Calculated properties

formula & system & functional & remark & result \\
\hline
hydroxylated monoclinic HfO2(-111), with 2.3 terminal OH and 2.3 bridging OH per nm² & reaction O-H* + Si2H6 → O-SiH3* + SiH4 (first ligand exchange), 1.31 nm² cell & r2SCAN+rVV10 & - & new Si-O bond length in the product 1.63 Å \\
silicon (100) surface in the 2×1 reconstruction with one hydrogen atom at each end of every dimer & etch step (*Si)2(*SiH)SiH + H2O2(g) → (*Si)2SiH(OH) + *SiH(OH) (H2O2 breaking the Si-Si dimer bond; biaxially strained by -2%), periodic slab with a lateral area of 1.14 nm² & r2SCAN+rVV10 & - & shorter of the two new Si-O bond lengths in the product 1.63 Å; interatomic distance of the longer newly formed Si-O bond in the product 1.68 Å \\
hydroxylated monoclinic-phase ZrO$_{2}$($\bar{1}$11) at 2.3 terminal OH, 2.3 bridging OH and 2.3 H$_{2}$O per nm² & reaction O-H* + Si2Cl6 → O-Si(SiCl3)Cl2* + HCl (first ligand exchange; SiCl3 = trichlorosilyl), periodic cell with a 1.33 nm² cross section & r2SCAN+rVV10 & other bonds change too & new Si-O bond length in the product 1.58 Å \\
hydroxylated α-cristobalite SiO$_{2}$(101) (single silanols, 4.9 OH/nm²) & reaction O-H* + O-SiH3* → (O)2SiH2* + H2 (later ligand exchange; following O-H* + SiH3(NiPr2) → O-SiH3* + HNiPr2; the grafted Si is bonded to one O of the surface), periodic cell with a 1.63 nm² cross section & r2SCAN+rVV10 & - & new Si-O bond length in the product 1.64 Å \\